Crystal & Space group & System & Method & Result \\
\hline
C1 Ge4 Sn1(100) & I-4m2, No. 119 & H-terminated 5.7 Å slab & r2SCAN meta-GGA & γ (relative to bulk and molecular H2) -0.148 J m-2 \\
CaPdIn5 & P4/mmm & neutral N interstitial, 28-atom cell & r2SCAN+rVV10 & average DOS within approximately ±0.4 eV of the Fermi level 0.343 states/eV per atom \\
Ge1 Se3 Sn1 & P21/c, No. 14 & - & HISS & computed Eg 1.72 eV \\
Al2 As1 P1 & P21/m, No. 11 & - & HSE06 hybrid DFT & harmonic average of the effective mass of holes over crystal directions 0.212 mₑ \\